We ran r2SCAN on Fr(O2)4 (Immm) and found that its magnetic moment is 0.11 Bohr magnetons per atom. We ran HSE06 on KTlCu<sub>2</sub>Cl<sub>6</sub> (#148) and found that its computed E<sub>g</sub> is 1.25 eV. We ran r2SCAN on Ir-193 Moessbauer spectrometry of Ca<sub>2</sub>IrN<sub>2</sub> (#139) and found that its δ(Ir) relative to metallic Ir is 2.77 mm/s. We ran r2SCAN+rVV10 shifted to the HSE06 gap on K2Se5 (C2/m) and found that its computed onset–gap separation (E<sub>onset</sub> − E<sub>gap</sub>) is 0.41 eV, its photon energy hν at the 10 per micron onset of direct absorption is 1.91 eV and its limiting efficiency of a 0.5-micrometre-thick solar cell based on the direct absorption spectrum is 19.8 %. We ran r2SCAN+U+rVV10 on Mn<sub>3</sub>IBr<sub>7</sub> (#8) and found that its density of states at the Fermi level is 0.53 per eV per atom. We ran r2SCAN on NbVCP (#187) and found that its reflectance at 450 nm is 49 %, its reflectance at 550 nm is 49 %, its reflectance at 633 nm is 54 % and its reflectance at 650 nm is 55 %. We ran r2SCAN on Sr<sub>2</sub>Ag<sub>3</sub>InSn<sub>4</sub> (#115) and found that its bare plasma frequency ω<sub>pl</sub> is 4.19 eV, its Fermi velocity v<sub>F</sub> (rms) is 8.10 ×10⁵ m/s, its ρλ is 25.0 ×10⁻¹⁶ Ω m², its smallest principal plasma frequency is 1.62 eV, its largest principal value of ω<sub>p</sub> is 5.00 eV and its ρλ along the most favorable axis is 18.0 ×10⁻¹⁶ Ω m². We ran r2SCAN on GdRe<sub>4</sub>Si<sub>2</sub> (#58) and found that its number of 5d electrons per gadolinium atom in filled states is 2.3, its Gd 5d-band center vs. E<sub>F</sub> (occupied states) is -3.04 eV, its number of 4f electrons per gadolinium atom in filled states is 7.1, its Gd 4f-band center vs. E<sub>F</sub> (occupied states) is -4.79 eV, its number of 5d electrons per rhenium atom in filled states is 6.0 and its Re 5d-band center vs. E<sub>F</sub> (occupied states) is -3.15 eV. We ran r2SCAN on Cs<sub>4</sub>AgAu<sub>3</sub> (#25) and found that its CIE L* is 61, its CIELAB a* is 0.00, its colour coordinate b* is -1 and its chroma in the CIE L*a*b* colour space is 1. We ran r2SCAN on VPt<sub>9</sub>In<sub>2</sub> (#123) and found that its absolute value of the nuclear quadrupole coupling constant of indium is 24.9 MHz and its highest ν<sub>NQR</sub>(In) is 4.14 MHz. We ran r2SCAN on MnP-type CoAs and found that its density of states at the Fermi level is 0.35 per eV per atom. We ran r2SCAN+U on CuCr<sub>2</sub>PuO<sub>8</sub> (#65) and found that its mean atomic volume is 10.8 A^3/atom. We ran r2SCAN+rVV10 on Ba<sub>3</sub>PtBi<sub>3</sub> (#12) and found that its number of 6p electrons per bismuth atom in filled states is 4.2 and its Bi 6p-band center vs. E<sub>F</sub> (occupied states) is -1.89 eV. We ran r2SCAN on Nb4Ir5Al (P4/mmm) and found that its d<sub>NN</sub>(Ir–Al) is 2.58 Å and its d<sub>NN</sub>(Nb–Ir) is 2.79 Å. We ran r2SCAN on Y<sub>2</sub>AuIn (#123) and found that its density of states at the Fermi level is 0.57 per eV per atom. We ran r2SCAN on La2IrPt3Sn4 (P-4m2) and found that its ρλ along the worst axis is 46.0 ×10⁻¹⁶ Ω m². When C8H6N2S3 (P21/c) is calculated with r2SCAN+rVV10, the number of 3p electrons per sulfur atom in filled states is 4.1 and the band center ε_3p − E<sub>VBM</sub> of occupied S states is -2.58 eV. When C<sub>26</sub>H<sub>18</sub>Br<sub>2</sub>N<sub>2</sub>Ni (#2) is calculated with r2SCAN+rVV10, the electron effective mass m<sub>e</sub>* along the a direction is 4.2 m₀. When Zr<sub>4</sub>Rh<sub>7</sub>Ga<sub>6</sub> (#229) is calculated with r2SCAN, the V<sub>zz</sub> at the Zr nucleus is 12.8 ×10²¹ V/m², the Zr-site field-gradient asymmetry parameter is 0.00, the absolute value of the nuclear quadrupole coupling constant of zirconium is 54.7 MHz, the highest ν<sub>NQR</sub>(Zr) is 16.4 MHz, the V<sub>zz</sub> at the Ga nucleus is 0.25 ×10²¹ V/m² and the Ga-site field-gradient asymmetry parameter is 0.00. When Cs2LiMn(CN)6 (Fm-3m) is calculated with r2SCAN, the V<sub>zz</sub> at the Cs nucleus is -0.85 ×10²¹ V/m², the Cs-site field-gradient asymmetry parameter is 0.00, the absolute value of the nuclear quadrupole coupling constant of cesium is 0.071 MHz, the highest ν<sub>NQR</sub>(Cs) is 0.015 MHz, the V<sub>zz</sub> at the Li nucleus is 0.007 ×10²¹ V/m² and the Li-site field-gradient asymmetry parameter is 0.00. When C<sub>12</sub>H<sub>9</sub>ClN<sub>2</sub>O<sub>4</sub> (#2) is calculated with r2SCAN+rVV10, the ΔH<sub>f</sub> is -0.06 eV atom⁻¹. We ran r2SCAN on Au<sub>4</sub>InGaBi<sub>2</sub> (#10) and found that its interband imaginary permittivity ε″ at 3 eV is 10 and its interband imaginary permittivity ε″ at 5 eV is 3.9. We ran r2SCAN on Sr<sub>2</sub>Pd<sub>5</sub>Si<sub>3</sub> (#72) and found that its ΔH<sub>f</sub> is -0.74 eV atom⁻¹. When ScTa<sub>2</sub>Pt<sub>9</sub> (#123) is calculated with r2SCAN, the ρλ along the worst axis is 51.2 ×10⁻¹⁶ Ω m².